Calculated properties

- GaAlAg2Sc2 (Amm2, #38): optPBE-vdW (remark: doubtful: the cell and its end members may not have kept one structure) mixing energy relative to ScAgGa and ScAgAl in the P-6m2 structure -0.410 meV atom⁻¹